DFT results

- aluminium nitride, $\mathrm{Hf_{Al}}$–$\mathrm{C_{N}}$, charge +1, spin 1/2, about C3v symmetry, nucleus: Al with 4 N at 1.88 to 1.95 Å, 7.05 Å from the atom with the most spin: PBEsol on HSE06 geometries aluminum-27 nuclear quadrupole coupling eQV_zz/h 4.91 MHz, ∫(ρ↑ − ρ↓) dV over the atom's Voronoi cell 0.001 electrons